## amorphous Ga-Zn mixed oxide with a molar Ga-to-Zn ratio of 1:2, O atom (bonded to 4 Zn; 3.58 Å from the defect) at interstitial H (charge -1; as a hydroxyl; nearest metals Zn at 2.5 Å, Ga at 2.5 Å, Zn at 2.6 Å, Zn at 2.7 Å and Zn at 3.0 Å)
HSE06 on r²SCAN geometries results
remark: such values missed their lab check; a learned potential made the glass; metals trap two of the electrons, and in HSE06 such forms are almost never as stable as charge +1; includes a lasting rearrangement of the glass
nuclear quadrupole coupling constant C_Q of ¹⁷O: -2.45 MHz

## amorphous phase of In-Ga-Zn-O with 3:2:1 cation stoichiometry, O atom (bonded to 2 In and 1 Ga at 1.85 to 2.20 Å), pristine structure from quench run 7
HSE06 on r²SCAN geometries results
remark: such values missed their lab check; a learned potential made the glass
nuclear quadrupole coupling constant C_Q of ¹⁷O: -3.96 MHz